DFT results

When the reaction MoOCl4 → MoOCl3* + Cl* at a full inhibitor layer of 3-hexyne (bound by hexyne → C6H9* + ½ H2; 2.8 per nm²), less one molecule per cell, on bare TiN(100) (1.78 nm² cell) is calculated with r²SCAN+rVV10 (remark: its electronic state is in doubt), the Bader atomic charge of the Ti atom taking part in the reaction, at the transition state is 1.78 e, the Bader atomic charge of the Mo atom taking part in the reaction, at the transition state is 1.50 e and the Bader atomic charge of the Cl atom taking part in the reaction, at the transition state is -0.68 e.
We ran r²SCAN+rVV10 on the reaction HfCp(NMe2)3 → Hf(C5H5)(NMe2)2* + NMe2* (HfCp(NMe2)3 = (cyclopentadienyl)tris(dimethylamido)hafnium) on pristine (100) surface of TiC (1.21 nm² surface unit cell) (remark: crowded by its periodic images; the saddle covers only part of the step; the saddle may be that of another motion) and found that its Bader atomic charge of the Ti atom taking part in the reaction, at the transition state is 1.84 e, its Bader atomic charge of the C atom taking part in the reaction, at the transition state is -1.98 e, its Bader atomic charge of the Hf atom taking part in the reaction, at the transition state is 2.23 e and its Bader atomic charge of the N atom taking part in the reaction, at the transition state is -1.02 e.